Simulation summary

LAK on r²SCAN geometries run on amorphous In-Ga-Zn oxide (In:Ga:Zn = 2:1:3), In atom (neighbours O at 2.12, 2.13, 2.13, 2.16 and 2.18 Å; nearest metal Zn at 3.13 Å; 4.85 Å from the defect) at an O vacancy (charge +1; the missing O was bonded to 3 In and 1 Zn; nearest metals Zn at 1.9 Å, In at 2.1 Å, In at 2.6 Å, In at 2.6 Å and In at 3.2 Å) (remark: a learned potential made the glass; it may ionize in a larger cell; this form is never the stable one in HSE06) finished: s-projected atomic spin population (PAW sphere) = 0.002 electrons, p-electron spin moment of the atom within its PAW sphere = 0.002 electrons, d spin density integrated over the atom's PAW sphere = 0.001 electrons